Computed values

We ran GGA-PBEsol on the (10-10) surface of LaPtPdIn in P63mc (8.0 Å film) and found that its density of states within about 0.2 eV of the Fermi energy is 0.589 states/eV per atom. We ran GGA-PBEsol on the (100) face of tetragonal Zr-Co-Cu compound Zr2Co2Cu in P4/mbm, No. 127 (film 13.2 angstroms in thickness) and found that its density of states within about 0.2 eV of the Fermi energy is 1.034 states/eV per atom. We ran r²SCAN on the (110) surface of Ti2TaMn in P4/mmm (4.2 Å film) and found that its density of states within about 0.2 eV of the Fermi energy is 1.070 states/eV per atom. When tetragonal tin arsenide in I4mm, No. 107 is calculated with r2SCAN+rVV10, the density of states within about 0.2 eV of the Fermi energy is 0.248 states/eV per atom and the average band velocity magnitude at E_F is 14.10 10⁵ m/s. When a (11-20) thin film of magnesium hafnium arsenide (MgHfAs2) (~8 Å thick, indexed on the ordered crystal's axes, outermost As replaced by Sb) is calculated with r²SCAN, the density of states within about 0.2 eV of the Fermi energy is 0.215 states/eV per atom. We ran r2SCAN+SOC on the (100) face of tetragonal Ir-Rh-Zn compound IrRh2Zn in I-4m2, No. 119 (film 5.7 angstroms in thickness) and found that its density of states within about 0.2 eV of the Fermi energy is 1.094 states/eV per atom. When tetragonal Mn-Pd-Al compound MnPd4Al5 in P4/mmm, No. 123 is calculated with HSE, the density of states within about 0.2 eV of the Fermi energy is 0.272 states/eV per atom, the spin polarization around the Fermi energy is -5.04 % and the maximum local spin moment is 3.783 μB. We ran TM on the (110) face of orthorhombic Y4CN in Imma, No. 74 (film 10.0 angstroms in thickness) and found that its density of states within about 0.2 eV of the Fermi energy is 0.818 states/eV per atom. When monoclinic Cs2TaF2Br4 in C2/m, No. 12 is calculated with HSE, the density of states within about 0.2 eV of the Fermi energy is 0.494 states/eV per atom. We ran GGA-PBEsol on the (110) face of cubic CuTeSe in P2_13, No. 198 (film 8.9 angstroms in thickness) and found that its density of states within about 0.2 eV of the Fermi energy is 0.516 states/eV per atom. We ran SG4 on the (100) face of orthorhombic Sr-In-Sn compound Sr3In2Sn2 in Immm, No. 71 (film 11.4 angstroms in thickness) and found that its density of states within about 0.2 eV of the Fermi energy is 0.875 states/eV per atom. When the (100) surface of W7Ag in Cmmm (7.9 Å film) is calculated with GGA-PBEsol, the density of states within about 0.2 eV of the Fermi energy is 0.804 states/eV per atom.